{"formula": "PdSi", "sg": "Pnma", "case": "rearranged defect that replaces one Si with N", "xc": "DFT (r2SCAN)", "remark": "not checked against measurements; may depend on the cell's size", "formation energy relative to that of off-center N on Si's site [eV]": -0.59}